Calculated properties

We ran r2SCAN on HSE06 geometries on a substitutional platinum dopant adjacent to a substitutional tin dopant in diamond cubic silicon (charge +1, spin 1/2, about Cs symmetry, nucleus: Pt with 3 Si at 2.34 to 2.35 Å and 1 Sn at 2.59 Å, part of the defect, 2.35 Å from the atom with the most spin) (remark: transition-metal guests' couplings missed their lab check; the orbital term is left out, and may be large; in a test radical the isotropic part was over 25% off the all-electron value) and found that its b(¹⁹⁵Pt) (A∥ = a_iso + 2b) is 245 MHz.